{"formula": "K5AgO2Te", "sg": "P4/mmm", "xc": "HSE06 hybrid DFT", "crystallographic density Dx [g/cm3]": 2.828, "average distance from each atom to its closest neighbor [angstrom]": 2.571, "a-axis length [angstrom]": 5.378, "unit-cell edge length c [angstrom]": 9.399, "average distance from the Te site to its 12 nearest neighbors [angstrom]": 3.668}
{"formula": "Fe₄AuGeC₂", "sg": "No. 187", "xc": "GGA-PBEsol", "crystallographic density Dx [g/cm3]": 9.988, "average distance from each atom to its closest neighbor [angstrom]": 2.092, "a-axis length [angstrom]": 2.868, "unit-cell edge length c [angstrom]": 12.06, "average distance from the Fe site to its 3 nearest neighbors [angstrom]": 1.913}
{"formula": "FeHgO", "sg": "No. 12", "case": "spins alternating (010) planes", "xc": "GGA-PBEsol", "remark": "doubtful: the cells may differ in a second way, such as a distortion that only some of them made, so their differences needn't come from the stated change", "crystallographic density Dx [g/cm3]": 9.586, "average distance from each atom to its closest neighbor [angstrom]": 2.119}
{"formula": "ordered Ti₁.₅Hf₁.₅C₂", "sg": "No. 156", "xc": "r2SCAN meta-GGA", "crystallographic density Dx [g/cm3]": 8.699, "average distance from each atom to its closest neighbor [angstrom]": 2.162, "a-axis length [angstrom]": 3.188, "unit-cell edge length c [angstrom]": 15.77, "average distance from the Hf site to its first coordination shell [angstrom]": 2.296}
{"formula": "Nb₄CoPt₃Si₄", "sg": "No. 6", "xc": "r2SCAN meta-GGA", "crystallographic density Dx [g/cm3]": 10.64, "average distance from each atom to its closest neighbor [angstrom]": 2.462, "a-axis length [angstrom]": 6.415, "b-axis lattice constant [angstrom]": 3.759, "unit-cell edge length c [angstrom]": 7.304, "conventional unit cell angle β [°]": 90.38}
{"formula": "Cs₂AuIrCl₆", "sg": "No. 225", "xc": "HSE06 hybrid DFT", "crystallographic density Dx [g/cm3]": 5.348, "average distance from each atom to its closest neighbor [angstrom]": 2.667, "a-axis length [angstrom]": 10.25, "average distance from the Au site to its 6 nearest neighbors [angstrom]": 2.745}
{"formula": "cubic perovskite potassium metaniobate", "case": "+2% uniaxial strain along [001]", "xc": "HSE06 hybrid DFT", "crystallographic density Dx [g/cm3]": 4.678, "average distance from each atom to its closest neighbor [angstrom]": 2.157, "min. K–1NN distance [angstrom]": 2.805, "longest K–neighbour distance in the first coordination sphere [angstrom]": 2.838, "mean transverse normal strain [%]": -0.323, "observed": "unstrained KNbO3 (cubic perovskite, Pm-3m): density 4.634 g/cm³ (calculated from crystal structure)"}
{"formula": "PtCuAsO", "sg": "No. 129", "xc": "r2SCAN meta-GGA", "crystallographic density Dx [g/cm3]": 8.724, "average distance from each atom to its closest neighbor [angstrom]": 2.238, "a-axis length [angstrom]": 3.898, "unit-cell edge length c [angstrom]": 8.756, "average distance from the Pt site to its 8 nearest neighbors [angstrom]": 2.630}
{"formula": "Y₃TaSe₇", "sg": "No. 63", "xc": "r2SCAN meta-GGA", "crystallographic density Dx [g/cm3]": 5.674, "average distance from each atom to its closest neighbor [angstrom]": 2.672, "a-axis length [angstrom]": 9.263, "b-axis lattice constant [angstrom]": 13.23, "unit-cell edge length c [angstrom]": 9.555, "average distance from the Se site to its first coordination shell [angstrom]": 2.745}
{"formula": "C₂₀H₁₀I₈O₄", "sg": "No. 2", "xc": "rVV10", "crystallographic density Dx [g/cm3]": 3.264, "average distance from each atom to its closest neighbor [angstrom]": 1.389, "a-axis length [angstrom]": 5.428, "b-axis lattice constant [angstrom]": 7.039, "unit-cell edge length c [angstrom]": 18.27, "average distance from the I site to its first coordination shell [angstrom]": 2.131}
{"formula": "Ga₃Al₂N₂Sb₃", "sg": "No. 8", "xc": "r2SCAN meta-GGA", "crystallographic density Dx [g/cm3]": 5.415, "average distance from each atom to its closest neighbor [angstrom]": 2.174, "a-axis length [angstrom]": 20.06, "b-axis lattice constant [angstrom]": 3.814, "unit-cell edge length c [angstrom]": 5.465, "conventional unit cell angle β [°]": 105.7}
{"formula": "NiPdIn₂", "sg": "No. 25", "xc": "r2SCAN meta-GGA", "crystallographic density Dx [g/cm3]": 10.04, "average distance from each atom to its closest neighbor [angstrom]": 2.725, "a-axis length [angstrom]": 3.214, "b-axis lattice constant [angstrom]": 4.518, "unit-cell edge length c [angstrom]": 13.49}
{"formula": "Sr₄MgZn₃Ge₄", "sg": "No. 25", "xc": "r2SCAN meta-GGA", "crystallographic density Dx [g/cm3]": 4.735, "average distance from each atom to its closest neighbor [angstrom]": 2.800}
{"formula": "KGdRu₂O₆", "sg": "No. 123", "xc": "GGA-PBEsol", "crystallographic density Dx [g/cm3]": 7.036, "average distance from each atom to its closest neighbor [angstrom]": 2.077, "a-axis length [angstrom]": 3.932, "unit-cell edge length c [angstrom]": 7.548, "average distance from the Gd site to its 12 nearest neighbors [angstrom]": 2.620}
{"formula": "SrSc₄Ga₅", "sg": "No. 123", "xc": "r2SCAN meta-GGA", "crystallographic density Dx [g/cm3]": 5.008, "average distance from each atom to its closest neighbor [angstrom]": 2.941, "a-axis length [angstrom]": 3.462, "unit-cell edge length c [angstrom]": 17.04, "average distance from the Sr site to its 12 nearest neighbors [angstrom]": 3.355}
{"formula": "Zr₃Sc₃Rh₄In₆", "sg": "No. 38", "xc": "r2SCAN meta-GGA", "crystallographic density Dx [g/cm3]": 7.850, "average distance from each atom to its closest neighbor [angstrom]": 2.826, "a-axis length [angstrom]": 6.667, "b-axis lattice constant [angstrom]": 12.88, "unit-cell edge length c [angstrom]": 7.435, "average distance from the Zr site to its 12 nearest neighbors [angstrom]": 3.056}
{"formula": "MgNbRh₂", "sg": "No. 225", "xc": "r2SCAN meta-GGA", "crystallographic density Dx [g/cm3]": 8.756, "average distance from each atom to its closest neighbor [angstrom]": 2.710, "a-axis length [angstrom]": 6.258, "average distance from the Rh site to its 8 nearest neighbors [angstrom]": 2.710}
{"formula": "TiMo5", "sg": "Cmmm", "xc": "r2SCAN meta-GGA", "crystallographic density Dx [g/cm3]": 9.364, "average distance from each atom to its closest neighbor [angstrom]": 2.708, "a-axis length [angstrom]": 4.444, "b-axis lattice constant [angstrom]": 9.460, "unit-cell edge length c [angstrom]": 4.451, "average distance from the Ti site to its 8 nearest neighbors [angstrom]": 2.738}
{"formula": "WPSe5", "sg": "C2/c", "xc": "r2SCAN meta-GGA", "crystallographic density Dx [g/cm3]": 5.705, "average distance from each atom to its closest neighbor [angstrom]": 2.310, "a-axis length [angstrom]": 7.859, "b-axis lattice constant [angstrom]": 11.00, "unit-cell edge length c [angstrom]": 9.049, "conventional unit cell angle β [°]": 114.8}
{"formula": "CH4N2Te", "sg": "P21212", "xc": "rVV10", "crystallographic density Dx [g/cm3]": 2.548, "average distance from each atom to its closest neighbor [angstrom]": 1.201, "a-axis length [angstrom]": 4.479, "b-axis lattice constant [angstrom]": 8.127, "unit-cell edge length c [angstrom]": 6.146, "average distance from the Te site to its first coordination shell [angstrom]": 2.111}
{"formula": "VPt4S6Se4", "sg": "P3m1", "xc": "r2SCAN+rVV10", "crystallographic density Dx [g/cm3]": 7.554, "average distance from each atom to its closest neighbor [angstrom]": 2.434, "a-axis length [angstrom]": 3.585, "unit-cell edge length c [angstrom]": 26.46, "average distance from the V site to its 6 nearest neighbors [angstrom]": 2.482}
{"formula": "Sr2CaNBi", "sg": "P4/mmm", "xc": "GGA-PBEsol", "crystallographic density Dx [g/cm3]": 5.563, "average distance from each atom to its closest neighbor [angstrom]": 2.723, "a-axis length [angstrom]": 5.178, "unit-cell edge length c [angstrom]": 4.879, "average distance from the Bi site to its 11 nearest neighbors [angstrom]": 3.586}
{"formula": "Nb2Ag", "sg": "Cmmm", "xc": "GGA-PBEsol", "crystallographic density Dx [g/cm3]": 9.448, "average distance from each atom to its closest neighbor [angstrom]": 2.739, "a-axis length [angstrom]": 4.388, "b-axis lattice constant [angstrom]": 10.37, "unit-cell edge length c [angstrom]": 4.537, "average distance from the Nb site to its 12 nearest neighbors [angstrom]": 2.933}
{"formula": "BaLa₂Hg₄", "sg": "No. 71", "xc": "r2SCAN meta-GGA", "crystallographic density Dx [g/cm3]": 9.354, "average distance from each atom to its closest neighbor [angstrom]": 3.175, "a-axis length [angstrom]": 3.976, "b-axis lattice constant [angstrom]": 5.080, "average distance from the La site to its 7 nearest neighbors [angstrom]": 3.300}